{"compound": "α-cristobalite SiO2(101) with 2.4 OSiMe3 and 2.4 OH per nm²", "system": "C atom (bonded to 3 H and Al; one of 3 alike) of intact adsorbed AlMe3, coverage 0.61 per nm²", "method": "PBEsol ΔSCF on r2SCAN+rVV10 geometries", "remark": "its lab check passed, but had no case like this; one of several forms of this termination", "core-level C 1s binding energy (from the vacuum level of the adsorbate-free surface, calibrated to one measured line) [eV]": 287.74}